MnAgF6 (#148) was studied in DFT (r2SCAN), where its largest atomic spin magnetic moment equals 2.797 μ_B.
Cd2InTaO6 (R3) (on the lattice of Mn2InTaO6) was studied in hybrid DFT (HSE06), where its computed band gap equals 4.11 eV.